DFT results

Compound	Symmetry	System	measured	Functional	Remark	E_form [eV/atom]
ZnSnSSe	-	2D sheet	-	DFT (PBEsol)	-	-0.35
KLaHf2O6	Amm2	-	-	DFT (PBEsol)	-	-3.36
In2PSb	P-4m2	-	-	r2SCAN meta-GGA	-	-0.26
Ga3Al4P5As2	R3m, rhombohedral	-	-	DFT (PBEsol)	-	-0.47
VCaAsO6	Cm, monoclinic	-	-	vdW-DF	-	-2.21
InS	C2/m, monoclinic	-	InS (Pnnm): formation enthalpy -138.1 kJ/mol, or -0.7157 eV/atom (298.15 K)	r²SCAN+D3(BJ)	-	-0.76
PbSi7C4Ge4	P3m1, trigonal	-	-	LAK	doubtful: it includes the strain energy of another functional's geometry	0.36
GaMn3P	Pm-3m, cubic	-	-	SevenNet-l3i5 (machine-learned potential)	not the ground state	0.03
WTaCP	P3m1, trigonal	-	-	DFT (PBE)	-	0.13
AlV6As	Pm-3, cubic	-	-	DFT-LDA	doubtful: it includes the strain energy of another functional's geometry	-0.30
K2Ni2O3F2	C2/m	-	-	PBE+U	-	-1.67
CrScC2	P63/mmc, hexagonal	-	-	DFT (PBE)	doubtful: it includes the strain energy of another functional's geometry	-0.41